1. ZnTc2O8 (zinc technetium oxide) [P-3m1, no. 164], (0001)-oriented surface: HSE06, as a correction to r²SCAN+rVV10 ionization energy (HSE06) 9.84 eV, EA (HSE06) 5.26 eV
2. TiV2O4 [Cmmm], (201) surface: HSE06, as a correction to r²SCAN+rVV10 ionization energy (HSE06) 3.87 eV, electron affinity χ of the lowest-energy surface calculated with HSE06 2.52 eV
3. Sr5Nb4O15 (strontium niobium oxide) [P-3c1, no. 165], (0001)-oriented surface, atoms: as cut, against: water: HSE06, as a correction to r²SCAN+rVV10 ionization energy (HSE06) 4.55 eV, EA (HSE06) 0.15 eV
4. Sr2NiWO6 (strontium nickel tungsten oxide) [I4/m, no. 87], (100)-oriented surface: HSE06, as a correction to r²SCAN+U+rVV10 (remark: about 0.9 eV less on a face of like energy) ionization energy (HSE06) 7.08 eV, electron affinity χ of the lowest-energy surface calculated with HSE06 2.75 eV
5. ZnSnF6 [R-3], (01-12) surface: HSE06, as a correction to r²SCAN+rVV10 ionization energy (HSE06) 11.92 eV, electron affinity χ of the lowest-energy surface calculated with HSE06 5.52 eV
6. MgHg2Se2S (100) surface [Cmc21, no. 36]: HSE06, as a correction to r²SCAN+rVV10 ionization energy (HSE06) 6.26 eV, EA (HSE06) 4.91 eV
7. HoCrO4Cl [C2/m], (001) surface: HSE06, as a correction to r²SCAN+rVV10 (remark: 4f levels left out) ionization energy (HSE06) 8.26 eV, EA (HSE06) 5.87 eV
8. In2O(PO4) [P-1, no. 2], (10-2)-oriented surface: HSE06, as a correction to r²SCAN+rVV10 ionization energy (HSE06) 7.01 eV, EA (HSE06) 3.56 eV
9. BaSn2Cl6 (barium tin chloride) [P21/c, no. 14], (101)-oriented surface: HSE06, as a correction to r²SCAN+rVV10 ionization energy (HSE06) 6.87 eV, electron affinity χ of the lowest-energy surface calculated with HSE06 2.52 eV
10. KGaTe2 (potassium gallium telluride) [I-42d, no. 122], (110)-oriented surface: HSE06, as a correction to r²SCAN+rVV10 (remark: about 0.4 eV more on a face of like energy) ionization energy (HSE06) 4.85 eV, electron affinity χ of the lowest-energy surface calculated with HSE06 2.70 eV
11. Sr3LaZnRuO8 (010) surface [Amm2, no. 38]: HSE06, as a correction to r²SCAN+rVV10 (remark: a learned potential puts a cut that couldn't be used 0.14 J/m² lower; the crystal distorts in a learned potential) ionization energy (HSE06) 6.07 eV, electron affinity χ of the lowest-energy surface calculated with HSE06 3.50 eV
12. Cr2UO6 (chromium uranium oxide) [P-31m, no. 162], (10-11)-oriented surface: HSE06, as a correction to r²SCAN+rVV10 (remark: about 0.8 eV more on a face of like energy) ionization energy (HSE06) 7.12 eV, electron affinity χ of the lowest-energy surface calculated with HSE06 4.38 eV
13. CdVO3Cl (010) surface [Pnma, no. 62], against: InP: HSE06, as a correction to r²SCAN+rVV10 (remark: about 0.3 eV more on a face of like energy) ionization energy (HSE06) 8.51 eV, EA (HSE06) 4.42 eV
14. Hg3SiO2F6 (10-11) surface [P-3m1, no. 164], atoms: as cut: HSE06, as a correction to r²SCAN+rVV10 ionization energy (HSE06) 7.83 eV, EA (HSE06) 4.11 eV
15. SrAl2O4 (strontium aluminum oxide) [P21, no. 4], (001)-oriented surface: HSE06, as a correction to r²SCAN+rVV10 (remark: from the mean of two faces 1.4 eV apart; about 0.7 eV more on a face of like energy) ionization energy (HSE06) 7.32 eV, electron affinity χ of the lowest-energy surface calculated with HSE06 1.30 eV
16. YCr(BO3)2 (10-14) surface [R-3, no. 148]: HSE06, as a correction to r²SCAN+U+rVV10 ionization energy (HSE06) 7.24 eV, electron affinity χ of the lowest-energy surface calculated with HSE06 2.39 eV
17. CsCuO (cesium copper oxide) [Cmcm, no. 63], (100)-oriented surface, atoms: as cut: HSE06, as a correction to r²SCAN ionization energy (HSE06) 3.51 eV, EA (HSE06) 1.11 eV
18. cubic BaSnO3 (100) surface [Pm-3m, no. 221]: HSE06, as a correction to r²SCAN+rVV10 (remark: from the mean of two faces 2.0 eV apart) ionization energy (HSE06) 5.68 eV, electron affinity χ of the lowest-energy surface calculated with HSE06 3.06 eV [experiment: BaSnO3 (Pm-3m): ionisation energy 7.01 eV, electron affinity 3.91 eV]
19. Pr3NbO4Br6 (11-20) surface [P63/m, no. 176]: HSE06, as a correction to r²SCAN+rVV10 (remark: 4f levels left out) ionization energy (HSE06) 8.45 eV, EA (HSE06) 4.95 eV
20. Sm2Ti2O5S2 (001) surface [I4/mmm, no. 139]: HSE06, as a correction to r²SCAN+rVV10 (remark: 4f levels left out) ionization energy (HSE06) 6.76 eV, EA (HSE06) 4.78 eV
21. AlSiO3 (10-10) surface [P-31m, no. 162]: HSE06, as a correction to r²SCAN+rVV10 ionization energy (HSE06) 6.86 eV, EA (HSE06) 0.02 eV
22. La2CoGaO6 (lanthanum cobalt gallium oxide) [R-3, no. 148], (11-20)-oriented surface: HSE06, as a correction to r²SCAN+rVV10 ionization energy (HSE06) 7.26 eV, EA (HSE06) 3.55 eV
23. Cu2InBSe4 (101) surface [I-4, no. 82]: HSE06, as a correction to r²SCAN+rVV10 ionization energy (HSE06) 5.71 eV, electron affinity χ of the lowest-energy surface calculated with HSE06 3.78 eV
24. ordered Mg0.5Hg0.5Te (11-20) surface [R3m, no. 160]: HSE06, as a correction to r²SCAN+rVV10 ionization energy (HSE06) 5.55 eV, electron affinity χ of the lowest-energy surface calculated with HSE06 4.40 eV
25. orthorhombic CaZrO3 (010) surface: HSE06, as a correction to r²SCAN+rVV10 (remark: edges about 0.7 eV deeper on a face of like energy) ionization energy (HSE06) 6.34 eV, electron affinity χ of the lowest-energy surface calculated with HSE06 0.68 eV
26. LuWO4 (lutetium tungsten oxide) [P2/c, no. 13], (11-1)-oriented surface: HSE06, as a correction to r²SCAN+rVV10 ionization energy (HSE06) 4.90 eV, electron affinity χ of the lowest-energy surface calculated with HSE06 3.33 eV
27. MgC2Se2O6F6 (0001) surface [R-3, no. 148]: HSE06, as a correction to r²SCAN+rVV10 ionization energy (HSE06) 8.41 eV, electron affinity χ of the lowest-energy surface calculated with HSE06 2.02 eV
28. Cu2BeGeTe4 (102) surface [I-4, no. 82]: HSE06, as a correction to r²SCAN+rVV10 ionization energy (HSE06) 5.45 eV, EA (HSE06) 4.59 eV
29. CuAlTeSe (010) surface [Cc, no. 9], atoms: as cut: HSE06, as a correction to r²SCAN+rVV10 ionization energy (HSE06) 5.21 eV, EA (HSE06) 2.80 eV
30. TlSnBr2F [Imm2], (100) surface: HSE06, as a correction to r²SCAN+rVV10 ionization energy (HSE06) 6.30 eV, EA (HSE06) 2.69 eV
31. BaMnTeO6 [P312], (0001) surface: HSE06, as a correction to r²SCAN+U+rVV10 (remark: about 2.7 eV more on a face of like energy) ionization energy (HSE06) 4.97 eV, electron affinity χ of the lowest-energy surface calculated with HSE06 0.72 eV
32. CdZr(AsO4)2 (100) surface [I-4m2, no. 119]: HSE06, as a correction to r²SCAN+rVV10 ionization energy (HSE06) 8.87 eV, EA (HSE06) 3.65 eV